substitutional Co on Al sites at the Σ3 (111)[1-10] STGB in CsCl-structured RuAl, 1.62 solute atoms per nm² / r²SCAN / shortest Co–Ru interatomic distance 2.51 angstrom / shortest Co–Al interatomic distance 3.05 angstrom / q_Bader(Co solute) 0.31 e / change in grain boundary normal expansion with respect to the clean boundary -0.01 angstrom / Co dopant magnetic moment 2.06 μ_B